Calculations on the Br$_{\mathrm{I}}$ defect (6-fold site) in HgAgSI in No. 51 (substitution level 1/8) with PBEsol yield a theoretical widest gap near the Fermi level of 1.163 eV and a theoretical gap between filled and empty levels of 1.163 eV.
Calculations on AlInBP$_{3}$ in No. 156 with rMS-RPBEl yield a hole mass (harmonic mean over directions) of 0.292 m_e.
Calculations on Ba2Pd4AuSn3 in P-4m2 with r2SCAN yield an energy of formation of -0.70 eV/atom.
With HSE06, we obtain for Sn$_{6}$CuAu$_{3}$Pd$_{2}$ in No. 164 a theoretical band gap of 0.00 eV.
With PBEsol, we obtain for NbZrHf$_{2}$N$_{4}$(11$\bar{2}$0) surface in No. 166 (film thickness 4.7 Å) a work function of 3.61 eV.
With vdW-DF, we obtain for the H$_{\mathrm{i}}$ (q = 0) defect in natisite-type TiNa$_{2}$GeO$_{5}$ (supercell of 36 atoms) a theoretical widest gap near the Fermi level of 3.504 eV and a theoretical gap between filled and empty levels of 0.000 eV.
With vdW-DF3-opt1, we obtain for Ta$_{2}$BaNaO$_{6}$ in No. 12 a density of states within about 0.4 eV of the Fermi level of 0.172 states/eV per atom.
Calculations on the (110) surface of inverse Heusler Mn2FeAl in F-43m (6.0 Å film) with MACE-MPA-0 (machine-learned potential) yield a surface energy of 2.06 J/m2.
Calculations on RuMn$_{4}$Nb$_{5}$ in No. 123 with PBEsol yield a density of states within about 0.4 eV of the Fermi level of 0.718 states/eV per atom.
Calculations on the Co$_{\mathrm{Hf}}$ (q = 0) defect (6-fold site) in Co$_{4}$Hf$_{3}$Si$_{4}$ in No. 71 (supercell of 33 atoms) with PBEsol yield a mean outward shift of the defect site's first shell of neighbours of -0.112 Å and a largest shift of a host atom of 0.174 Å.
With optB88-vdW, we obtain for ordered In$_{0.75}$Ga$_{0.25}$Se in No. 221 a volume of 25.3 Å³/atom.
Calculations on the (010) surface of BaAu$_2$GeTe$_4$ in I222, no. 23 (t$_{film}$ = 15.9 Å) with PBEsol+D3(BJ) yield an electron affinity of 4.61 eV.